{"compound": "the second transition state in the aqueous cleavage of the Si-H bond of Si(SiH3)3-H (a cluster model of silicon) by HF2⁻ with NH4⁺", "system": "3 further explicit waters, etchant at 1 mol/L, its parts already together, associative path; at this point: Si-H breaks and H transfer", "method": "ωB97M-V/SMD//B3LYP-D4", "Si-H Wiberg bond order (bond to the leaving group)": 0.27, "intrinsic atomic orbital charge on the central Si [e]": 0.42, "intrinsic atomic orbital charge on the leaving H [e]": -0.28}
{"compound": "intermediate in the aqueous oxidation of the Si-H bond of Si(OSiH3)3-H (a cluster model of silicon's native oxide) by H2O2 with NH3", "system": "3 further explicit waters, etchant at 1 mol/L, its parts already together, multistep oxidation; at this point: adduct", "method": "ωB97M-V/SMD//B3LYP-D4", "Si-H Wiberg bond order (bond to the leaving group)": 0.80, "intrinsic atomic orbital charge on the central Si [e]": 1.60, "intrinsic atomic orbital charge on the leaving H [e]": -0.23}
{"compound": "solution-phase Si(GeH3)2(SiH3)-H (in H2O)", "system": "unreacted, with the bond to be attacked shown as a dash", "method": "ωB97M-V/SMD//B3LYP-D4", "Si-H Wiberg bond order (bond to the leaving group)": 0.96, "intrinsic atomic orbital charge on the central Si [e]": 0.09, "intrinsic atomic orbital charge on the leaving H [e]": -0.10, "HOMO energy [eV]": -9.526, "LUMO energy (may be a diffuse state) [eV]": 1.182}
{"compound": "intermediate in the aqueous oxidation of the Si-H bond of SiH2(SiH3)-H (a cluster model of silicon) by HO2⁻", "system": "3 further explicit waters, etchant at 1 mol/L, multistep oxidation; at this point: adduct", "method": "ωB97M-V/SMD//B3LYP-D4", "Si-H Wiberg bond order (bond to the leaving group)": 0.89, "intrinsic atomic orbital charge on the central Si [e]": 0.50, "intrinsic atomic orbital charge on the leaving H [e]": -0.18, "Si-O Wiberg bond order (new bond)": 0.30}